Calculated properties

At the HSE06 on r2SCAN geometries level, an In atom (neighbours O at 2.05, 2.07, 2.10, 2.28 and 2.48 Å; nearest metal Zn at 3.26 Å; 3.89 Å from the defect) at an O vacancy (charge +1; the missing O was bonded to 1 Ga and 3 Zn; nearest metals Zn at 1.8 Å, Zn at 1.9 Å, Zn at 2.6 Å, Ga at 3.0 Å and In at 3.4 Å) in amorphous InGaZnO4 (remark: not checked against measurements; a learned potential made the glass; this method's Ga and In couplings were 30 to 70% too small in two measured radicals; the isotropic part lacks core polarization; this form is never the stable one in HSE06) shows an isotropic ¹¹⁵In HFCC of 46.5 MHz, a smallest-magnitude eigenvalue of the In-115 hyperfine matrix of 45.1 MHz, an intermediate-magnitude principal value of the ¹¹⁵In hyperfine tensor of 46.1 MHz and a strongest principal hyperfine coupling to the indium-115 nucleus of 48.2 MHz. According to ωB97M-V/SMD//B3LYP-D4 with 12 explicit outer waters, [SbF3(OH)]⁻ + H2O = [SbF3(OH)2]²⁻ + H⁺ (aqueous) (remark: this method missed its lab check; the method's mean absolute error on like measurements is 1.6 log units) has an acid dissociation constant (pKa) at 25 °C of 8.5 and a standard reaction Gibbs energy at 25 °C of 48.6 kJ mol⁻¹.